LAK gives rhombohedral lithium indate [R3̄m] (under uniaxial strain of -0.75% in the [0001] direction) an energy relative to the unstrained cell of 0.253 meV/atom and a uniaxial stress, positive in tension of -0.825 GPa.